formula & symmetry & system & method & remark & ²⁹Si Fermi contact term [MHz] & ²⁹Si anisotropic HFCC A$_{aniso}$ (A∥ = A$_{iso}$ + 2A_aniso) [MHz] \\
\hline
4H-SiC & P63mc & S on C's site, 4H polytype, charge +1, spin 1/2, on the hexagonal site of C, about Cs symmetry, nucleus: Si with 4 C at 1.88 to 1.90 Å, 2.72 Å from the atom with the most spin & DD-PBE0 on HSE06 geometries & the isotropic part lacks core polarization & 4.25 & -2.11 \\
diamond cubic silicon & - & complex of substitutional Au and a vanadium interstitial, charge +2, spin 1, about C2v symmetry, nucleus: Si with 3 Si at 2.35 to 2.39 Å, 1 V at 2.45 Å and 1 Au at 2.48 Å, 2.45 Å from the atom with the most spin, mean of 2 alike & DD-PBE0 on HSE06 geometries & the isotropic part lacks core polarization & 30.0 & 5.56 \\